DFT results

ordered Ge₀.₅Si₀.₅O₂ (space group #119) was studied in SevenNet-0 (machine-learned potential), where its frequency of the lowest Γ-point optical mode (negative values denote imaginary frequencies) equals 238.1 1/cm.
Within DFT (PBEsol), Sn2BiTaO6 (space group Fm-3m) is found to have a frequency of the lowest Γ-point optical mode (negative values denote imaginary frequencies) of -232.7 1/cm.
the Ru-Rh-Co compound RuRhCo₂ (space group #156) was studied in DFT (LDA), where its frequency of the lowest Γ-point optical mode (negative values denote imaginary frequencies) equals 130.4 1/cm.
Within DFT (PBEsol), Ti₂CSn MAX phase (-0.8% biaxial strain in the (0001) plane) is found to have a frequency of the lowest Γ-point optical mode (negative values denote imaginary frequencies) of 70.95 1/cm.
KN3 (space group P4/mmm) was studied in PET-OMAD-S (machine-learned potential), where its frequency of the lowest Γ-point optical mode (negative values denote imaginary frequencies) equals 92.40 1/cm.
BiIn2GaS6 (space group R3) was studied in SevenNet-0 (machine-learned potential), where its frequency of the lowest Γ-point optical mode (negative values denote imaginary frequencies) equals 41.97 1/cm.
Within PET-OMat-S+D3(BJ) (machine-learned potential), rubidium hydroxide (space group #63) (-2% biaxial strain in the (001) plane) is found to have a frequency of the lowest Γ-point optical mode (negative values denote imaginary frequencies) of -329.2 1/cm.
BN (space group Fmm2) (-3.6% biaxial strain in the (010) plane) was studied in optB88-vdW, where its frequency of the lowest Γ-point optical mode (negative values denote imaginary frequencies) equals 678.0 1/cm.
PtPd₂IrSi₄ (platinum palladium iridium silicide) (space group #6) was studied in MACE-MPA-0 (machine-learned potential), where its frequency of the lowest Γ-point optical mode (negative values denote imaginary frequencies) equals 65.31 1/cm.
aluminum tantalate (space group #65) (+2% biaxial strain in the (100) plane, other dimensions held) was studied in DFT (PBE), where its frequency of the lowest Γ-point optical mode (negative values denote imaginary frequencies) equals -44.45 1/cm, its mean clamped-ion dielectric constant equals 4.673 and its zero-frequency electronic refractive index (directional average) equals 2.162.
Within MACE-MPA-0 (machine-learned potential), an isolated sheet of ordered Sn₀.₅Ge₀.₅Se (-1% uniaxial strain along a shortest lattice vector) is found to have a frequency of the lowest Γ-point optical mode (negative values denote imaginary frequencies) of 55.64 1/cm.
Within DFT (PBEsol), ordered CdS₀.₆Se₀.₄ (space group #160) is found to have a frequency of the lowest Γ-point optical mode (negative values denote imaginary frequencies) of 24.96 1/cm.